gaseous HfMeF3 (name: trifluoro(methyl)hafnium) was studied in ωB97M-V without VV10//ωB97X-D3(BJ) (remark: not checked against measurements), where its static isotropic electronic polarizability α_iso equals 7.41 Å^3.

Within HSE06 on r2SCAN+rVV10 geometries, tetragonal (P42/nmc) ZrO2 with La on 3.12% of the cation sites, Y on 3.12% of the cation sites and compensating vacancies on 1.56% of the O sites (stress-free, one quasi-random Zr30LaYO63 cell) (remark: not checked against measurements) is found to have a computed band gap (counting any defect levels) of 5.62 eV.

Within PBE0-D3(BJ)/SMD//B3LYP-D4, the silicon wet-etch step in which aqueous HF breaks the Si-O bond of the model cluster Si(SiH3)3-OH (with 3 extra explicit water molecules and 1 M etchant, via an associative route) (remark: this method missed its lab check; the change with temperature is unreliable) is found to have a log10 of the pseudo-first-order Eyring rate constant per bond in s⁻¹ at 80 °C and 1 mol/L etchant of 1.0.

Within rev-vdW-DF2, atomic silicon adsorbed on copper (111) (remark: this method missed its lab check) is found to have a formation energy relative to SiH4(g) and H2(g) of 0.33 eV.

An O atom (bonded to 1 In and 2 Ga; 3.18 Å from the defect) at an O vacancy (charge +2; the missing O was bonded to 2 In, 1 Ga and 1 Zn; nearest metals Zn at 2.2 Å, In at 2.5 Å, In at 2.6 Å, Ga at 3.0 Å and Ga at 3.3 Å) in low-density a-InGaZnO4 (ρ = 5.53 g/cm³) was studied in HSE06 on r2SCAN geometries (remark: such values missed their lab check; a learned potential made the glass; includes a lasting rearrangement of the glass), where its oxygen-17 quadrupolar coupling C_Q equals 6.21 MHz.

Within PBE0-D3(BJ)/SMD//B3LYP-D4, the aqueous cleavage of the Si-H bond of Si(SiH3)(NH2)(OH)-H (a cluster model of silicon with nitrogen) by F⁻ (3 further explicit waters, etchant at 1 mol/L, an alternative to the lowest path found, associative path) (remark: this method missed its lab check) is found to have an activation free energy at 25 °C (largest rise from the reactants or any earlier minimum) of 77.3 kJ mol⁻¹.

Within r2SCAN+rVV10, the band of the antisymmetric C-H stretch of CH3 bonded to C (6 modes per cell) at the reacting site after the step N-H* + Hf(NEtMe)4 → N-Hf(NEtMe)3* + HNEtMe on β-Si3N4(0001) with surface densities of 6.0 nm⁻² for NH2 and 6.0 nm⁻² for NH (1.5 nm² per periodic cell) (remark: not checked against measurements; the product may have lower forms) is found to have a surface-normal component of the infrared intensity per cell of 32 km/mol.

A fluorine interstitial (F_i) in orthorhombic dinickel silicide (space group Pnma, orthorhombic) (at 1 bar F2, assuming no compound formation) was studied in r2SCAN meta-GGA (remark: not checked against measurements), where its base-10 logarithm of the solid solubility of fluorine at 100 °C in atoms per matrix atom equals -19.0, its base-10 logarithm of the solid solubility of fluorine at 400 °C in atoms per matrix atom equals -12.5 and its base-10 logarithm of the solid solubility of fluorine at 800 °C in atoms per matrix atom equals -9.4.

Within G₀W₀@r2SCAN + r2SCAN relaxation energies, an arsenic interstitial (As_i) in orthorhombic silicon carbodiimide nitride (space group Aea2, orthorhombic) (remark: a lower state may be missing; the host's gap may be too narrow; not converged with the cell's size; not checked against measurements) is found to have a (+/0) defect level above the top of the valence band of 2.84 eV and a (0/−) defect level above the top of the valence band of 3.55 eV.

Within optB88-vdW//rev-vdW-DF2, adsorbed MoO2Cl2 on Mo(321) (remark: the same calculation in rev-vdW-DF2 missed its lab check; some starts fell apart, so it may be short-lived) is found to have a binding energy to the surface (negative if bound) of -6.09 eV and a formation energy relative to Mo(s), HCl(g), H2O(g) and H2(g) of -6.94 eV.

the third transition state in the aqueous cleavage of the Si-N bond of SiF3-NHSiH3 (a cluster model of silicon nitride) by F⁻ (3 further explicit waters, etchant at 1 mol/L, associative path; at this point: 2 H transfers) was studied in B3LYP-D4/C-PCM, where its Si(central)–N(leaving) bond length equals 1.890 Å and its magnitude of the imaginary frequency ν‡ equals 1088 cm⁻¹.

layered hexagonal phase of AlN with a scandium cation fraction of 8.33%, constrained to stay flat (ε_xx = ε_yy = +3% referred to the wurtzite phase's (0001) plane, one SQS realization, Al44Sc4N48) was studied in DFT-LDA (remark: not checked against measurements), where its lattice parameter a equals 3.219 Å and its lattice parameter c equals 4.235 Å.

Within r2SCAN-D4/SMD//B3LYP-D4 with no outer waters, the aqueous conversion of [Sc(NH3)(H2O)7]³⁺ (square antiprismatic, singlet) to [Sc(NH3)(H2O)6]³⁺ (capped trigonal prismatic, singlet) (any H2O consumed or released counted as liquid water) (remark: not checked against measurements) is found to have a standard ΔG at 25 °C of -5.8 kJ mol⁻¹.

Within transition-state theory on r2SCAN+rVV10, the reaction [C4H8O]H* + Ru(EtCp)2 → [C4H8O]Ru(EtCp)* + EtCpH (Ru(EtCp)2 = bis(ethylcyclopentadienyl)ruthenium) at a full inhibitor layer of butanal (bound by butanal + H* → C4H9O*; 3.0 per nm²), less one molecule per cell, on hydroxylated (-111) surface of monoclinic ZrO2, with 4.5 bridging OH groups per nm² (in-plane cell area 1.33 nm², pressure of the gas 10 Pa) (remark: not checked against measurements; an unconfirmed saddle; the separated products may be too high; with estimated vibrations) is found to have a log10 of the net turnover frequency in s⁻¹ at 150 °C, neglecting competing reactions of -20.7, a log10 of the net turnover frequency in s⁻¹ at 250 °C, neglecting competing reactions of -17.1 and a log10 of the net turnover frequency in s⁻¹ at 350 °C, neglecting competing reactions of -14.6.

a Ga dangling bond (backed by two As and one O) near the interface of Al2O3 on cation-terminated In0.5Ga0.5As(001) (0.5 Å into the In0.5Ga0.5As from interface 1, the upper cation-terminated (001) face of In0.5Ga0.5As against Al2O3, total charge 0, reaction: Ga• + H2 → Ga-H + H) was studied in HISS + transition-state theory with a kT/h prefactor (remark: one path at one site in one model; the released atom ends up bonded, not free; not checked against measurements), where its log10 of the ZPE-corrected forward rate constant in s⁻¹ at 125 °C equals 1.9 and its log10 of the ZPE-corrected forward rate constant in s⁻¹ at 400 °C equals 6.6.

Within CCSD(T)//ωB97X-D3(BJ), the gas-phase dissociative ionization e⁻ + TeHMe → TeH + CH3⁺ + 2 e⁻ (remark: not checked against measurements) is found to have a thermochemical reaction threshold ΔE(0 K) of 11.98 eV.

Within DFT (PBEsol), one copper adatom on a 1×1 commensurate rhodium overlayer two atomic layers thick on Ir(111) (remark: the added element's arrangement is assumed) is found to have a d_min(adatom–Rh) at the saddle point of the lowest-energy hopping path of 2.39 Å, a height above the topmost atom of the clean surface at the saddle point of the lowest-barrier hop of 1.89 Å, a Bader charge at the saddle point for the most favorable hop of 0.17 e and an absolute Hirshfeld spin moment of the adatom at the saddle point of the easiest hop of 0.00 Bohr magnetons.

Phosphorus at the boron position (PB) in h-boron nitride was studied in DD-RSH-CAM (remark: a further charge may be stable), where its highest stable charge state equals 2 e and its minimum stable charge state equals 0.00 e.

Within rev-vdW-DF2, an ordered monolayer of the sulfonic acid C12H26O3S (R-SO3H → RSO3* + ½ H2, R = dodecyl) on bare W(110) substrate (1-molecule cell, 3.54 molecules/nm²) is found to have a no. of gauche bonds in tails of 0 per cell, a mean count of surface attachment bonds of 3 per molecule and an average O–W bond length (molecule–surface) of 2.26 Å.

Within rev-vdW-DF2, a RuCl(CO) adsorbate on Al-terminated RuAl(100) bearing 5.6 C atoms nm⁻² (slab cell with a surface area of 1.07 nm²) (remark: the surface itself rearranges; the layer rearranges into a higher form than its reference, and a lower one may exist) is found to have a ruthenium–chlorine bond length in the adsorbate of 2.50 Å.

Within r2SCAN with semicore states, an O atom (bonded to 2 In and 1 Ga at 1.93 to 2.16 Å) in amorphous In-Ga oxide (In:Ga = 3:1) (defect-free, quenched sample 4) (remark: such values missed their lab check; a learned potential made the glass) is found to have an oxygen-17 quadrupolar coupling C_Q of 3.48 MHz.

The reaction SiH2Cl2(g) → SiHCl2* + H* (dissociative adsorption) at the two atoms of one dimer (bare Si and bare Si) on otherwise Cl-saturated Si(001)(2×1) (in-plane supercell area 2.36 nm²) was studied in r2SCAN+rVV10, where its Si-Si bond length of the newly formed bond in the product equals 2.35 Å and its interatomic distance of the newly created H-Si bond in the reaction product equals 1.49 Å.

Within r2SCAN meta-GGA, a silicon–oxygen defect pair (Si_Hf–O_i) in monoclinic hafnium dioxide (space group P21/c, monoclinic) (lowest-energy structure taken separately for each charge) (remark: not checked against measurements) is found to have a lowest of the three principal elastic dipole components, charge -2, Fermi level pinned to the VBM (positive = lattice dilation) of -14.0 eV, an elastic dipole P_mid (intermediate eigenvalue, positive for outward expansion of the crystal), charge -2, E_F = VBM of -3.1 eV and a largest eigenvalue of the defect force-dipole tensor at charge -2, with the Fermi level at the valence band edge (positive when the defect expands the lattice) of 11.2 eV.

A nitrogen–vacancy defect pair (NO–VO) in tetragonal germanium oxide (charge +2, spin 1/2, about C2v symmetry, nucleus: O with 3 Ge at 1.88 to 1.90 Å, 3.21 Å from the atom with the most spin, mean of 2 alike) was studied in r2SCAN on HSE06 geometries (remark: in a test radical the isotropic part was over 25% off the all-electron value), where its ¹⁷O isotropic hyperfine coupling constant equals 0.62 MHz and its ¹⁷O anisotropic hfi parameter (A∥ − a)/2 equals -0.61 MHz.

A magnesium–vacancy defect pair (MgGa–VO) in beta-gallia (space group C2/m, monoclinic) (charge 0, spin 1/2, on the O site with 3 Ga at a mean 1.91 Å and the Ga site with 6 O at a mean 2.00 Å, about C1 symmetry, nucleus: O with 3 Ga at 1.85 to 1.91 Å, 3.47 Å from the atom with the most spin) was studied in HSE06 hybrid DFT (remark: this charge is never the stable one), where its ¹⁷O isotropic hyperfine coupling constant equals -16.7 MHz, its ¹⁷O anisotropic hfi parameter (A∥ − a)/2 equals -2.07 MHz, its electric quadrupole interaction constant eQV_zz/h of O-17 equals 6.93 MHz, its asymmetry of the EFG tensor equals 0.19, its Voronoi spin population of the atom equals 0.019 electrons and its spin-up minus spin-down s occupation in the atom's PAW sphere equals 0.002 electrons.

gaseous c-C3F6⁺ (doublet, rearranged, cation of: hexafluorocyclopropane) was studied in ωB97X-D3(BJ), where its zero-point energy equals 0.907 eV.

an isolated Co⁰–Nb⁰ atom pair (lowest electronic state found, relative to the separated-atom limit) was studied in scalar-relativistic Hartree-Fock (remark: not checked against measurements), where its interatomic potential energy U(r) at r = 0.25 Å equals 11216.1 eV, its interatomic potential energy U(r) at r = 0.3 Å equals 7272.0 eV, its interatomic potential energy U(r) at r = 0.35 Å equals 4852.9 eV, its interatomic potential energy U(r) at r = 0.4 Å equals 3386.3 eV, its interatomic potential energy U(r) at r = 0.45 Å equals 2418.7 eV and its interatomic potential energy U(r) at r = 0.5 Å equals 1764.7 eV.

The silver–vacancy pair moving on the cobalt sublattice in hcp cobalt (space group P63/mmc, hexagonal) (path: the lowest for long-range travel within one plane) was studied in RPBE (remark: a rival form or path lies close; this method missed its lab check), where its diffusion barrier at -1.5% volume change under isotropic (hydrostatic) strain equals 0.990 eV, its diffusion barrier at +1.5% volume change under isotropic (hydrostatic) strain equals 0.919 eV, its migration energy at -2% biaxial strain in the (001) plane equals 0.988 eV, its migration energy at +2% biaxial strain in the (001) plane equals 0.907 eV, its diffusion barrier for the most favourable orientation under uniaxial [100] loading, strain -1% equals 0.915 eV and its diffusion barrier for the most favourable orientation under uniaxial [100] loading, strain +1% equals 0.923 eV.

Within B3LYP-D4/C-PCM, the aqueous cleavage of the B-N bond of B(OH)2-NHBH2 (a cluster model of boron nitride) by HF (3 further explicit waters, etchant at 1 mol/L, associative path) (remark: this method missed its lab check) is found to have a free energy rise between the two structures that determine the ωB97M-V barrier (25 °C) of 68.6 kJ mol⁻¹.

Within ωB97M-V//r2SCAN+rVV10 with a CCSD(T) cluster correction, the reaction O-H* + O-SiH2I* → (O)2SiH2* + HI (later ligand exchange; following O-H* + SiH2I2 → O-SiH2I* + HI; the grafted Si is bonded to one O of the surface) on amorphous SiO2 with a surface OH concentration of 4.1 per nm² (in-plane supercell area 1.45 nm²) (remark: r2SCAN+rVV10 missed its lab check on barriers; one patch of a glass that a learned potential made) is found to have a ΔE‡ of 0.88 eV and a ΔE‡_rev (adsorbed products) of 1.06 eV.

polar orthorhombic (Pca21) HfO2 with La on 6.25% of the cation sites and compensating vacancies on 1.56% of the O sites (stress-free, one quasi-random Hf30La2O63 cell, uniform polarization reversal with oxygen crossing the cation planes, through Pbcm) was studied in HSE06 on r2SCAN+rVV10 geometries, where its computed band gap (at the transition state) equals 4.98 eV.

orthorhombic zirconium copper silicide Zr3Cu4Si4 (space group Immm, orthorhombic) (structure optimized with r2SCAN, axes chosen so that c > b > a) was studied in LAK, where its average Fermi velocity equals 4.52 ×10⁵ m/s.